Calculated properties

[r2SCAN-D4//PBE0-D3(BJ)] gas-phase reaction Ga(OMe)3 → GaH(OMe)2 + HCHO (remark: not checked against measurements): single-step barrier height in enthalpy at 298 K = 153.4 kJ/mol
[ωB97M-V] the gas-phase reaction Sc(iPr-amd)3 + H2O → Sc(OH)(iPr-amd)2 + HiPr-amd, iPr-amd: N,N'-diisopropylacetamidinato (remark: not checked against measurements; the saddle lies below the separated products; the reactants first form a complex; the barrier from the reactants' complex may be much higher): enthalpy of activation at 298 K (one step, relative to separated reactants) = -15.3 kJ/mol, activation Gibbs energy ΔG‡ at 298 K and 1 bar for a single step, with separated reactants as the zero of energy = 41 kJ/mol, activation Gibbs energy ΔG‡ at 500 K and 1 bar for a single step, with separated reactants as the zero of energy = 77 kJ/mol, activation Gibbs energy ΔG‡ at 700 K and 1 bar for a single step, with separated reactants as the zero of energy = 112 kJ/mol, activation entropy at 298 K and 1 bar for a single step, relative to separated reactants = -190 J/(mol K)
[PW6B95-D3(BJ)//ωB97X-D3(BJ)] gas-phase reaction Al(CH3CH(CH3)O)(CH3)2 + SiH(OSiH3)3 → AlH(CH3CH(CH3)O)(CH3) + Si(CH3)(OSiH3)3, second reactant: a molecular model of a hydride; surface modeled: silica (remark: not checked against measurements): activation enthalpy at 298 K relative to the separated reactants on the singlet surface = 72.2 kJ/mol
[r2SCAN-D4//ωB97X-D3(BJ)] reaction of TiCl4 with SiHCl3 to form Ti(SiCl3)Cl3 and HCl in the gas phase (remark: not checked against measurements): activation enthalpy at 298 K relative to the separated reactants on the singlet surface = 188.1 kJ/mol
[CCSD(T)//ωB97X-D3(BJ)] gas-phase conversion of SiH2Cl2 to SiHCl3 via protonolysis by HCl with release of H2 (remark: the same calculation in ωB97M-V missed its lab check on activation energies): activation enthalpy at 298 K relative to the separated reactants on the singlet surface = 163.6 kJ/mol
[ωB97M(2)//PBE0-D3(BJ)] gas-phase reaction Ca(OEt)2 → CaH(OEt) + MeCHO (remark: not checked against measurements; the saddle lies below the separated products): single-step barrier height in enthalpy at 298 K = 146.5 kJ/mol
[RPBE//PBE0-D3(BJ)] gas-phase reaction CH3NHCN → CH2NCN + H2 (remark: the same calculation in ωB97M-V missed its lab check on main-group barriers): activation enthalpy of an individual reaction step at 298 K = 356.4 kJ/mol
[CCSD(T)//PBE0-D3(BJ)] gas-phase reaction LaEt3 → LaHEt2 + C2H4 (remark: not checked against measurements; the saddle lies below the separated products): single-step barrier height in enthalpy at 298 K = 79.8 kJ/mol
[r2SCAN-D4//PBE0-D3(BJ)] gas-phase reaction La(iPr-amd)3 + H2O → La(OH)(iPr-amd)2 + HiPr-amd, iPr-amd: N,N'-diisopropylacetamidinato (remark: not checked against measurements; the saddle lies below the separated products; the reactants first form a complex; the barrier from the reactants' complex may be much higher): enthalpy of activation at 298 K (one step, relative to separated reactants) = -73.9 kJ/mol
[PW6B95-D3(BJ)//ωB97X-D3(BJ)] gas-phase reaction Hf(CH3O)3Cp + cyclo[NHSiH2NHSiH2] → Hf(cyclo[NSiH2NHSiH2])(CH3O)2Cp + CH3OH, second reactant: a molecular model of a silazane ring of two Si; surface modeled: silicon nitride (remark: not checked against measurements; a structure keeps a stray imaginary mode): activation enthalpy at 298 K relative to the separated reactants on the singlet surface = 36.1 kJ/mol
[ωB97M-V//ωB97X-D3(BJ)] gas-phase conversion of Ni(CH2CHCH2)2 to Ni(CH2CHCH2)(NH2NH) via protonolysis by N2H4 with release of CH3CHCH2 (remark: this method missed its lab check on activation energies): activation enthalpy at 298 K relative to the separated reactants on the singlet surface = 69.5 kJ/mol
[CCSD(T)//PBE0-D3(BJ)] gas-phase reaction SiMe2(OMe)2 → SiHMe2(OMe) + HCHO (remark: not checked against measurements): single-step barrier height in enthalpy at 298 K = 307.3 kJ/mol